| compound | space group | system | method | result |
|---|---|---|---|---|
| Ni2Pd3 | P-3m1 | - | DFT-r2SCAN | shear modulus G 69 GPa; E 183 GPa |
| Fe6GeSi | P4/mmm | - | DFT-r2SCAN | site magnetic moment (max.) 2.71 μ_B; J_s 1.78 T; magnitude of the spin polarization at the Fermi level 38 %; energy of the lowest non-ferromagnetic order relative to the ferromagnetic state 49 meV per magnetic atom |
| Hg2SeS4 | C2, monoclinic | - | DFT-r2SCAN | calculated density 5.48 g/cm³; energy above the convex hull of competing phases 65 meV/atom; E_coh 2.24 eV/atom |
| SrLaCuN2 | Pnma | - | DFT-r2SCAN | E_form -0.9 eV/atom |
| W4Tc | R-3m | (02-21) surface | DFT-r2SCAN | surface energy σ 3.5 J m-2 |
| LaSc3InN5 | P1 | - | DFT-r2SCAN | volume per atom 14 A^3/atom |
| Ag2MgO2 | R-3m, rhombohedral | - | DFT-r2SCAN | calculated density 7.02 g/cm³; energy above the convex hull of competing phases 190 meV/atom; E_coh 3.71 eV/atom; DOS at E_F 0.64 per eV per atom |
| Sc3AlN4 | P-43m, cubic | - | DFT-r2SCAN | calculated density 3.38 g/cm³; energy above the convex hull of competing phases 343 meV/atom; E_coh 6.05 eV/atom |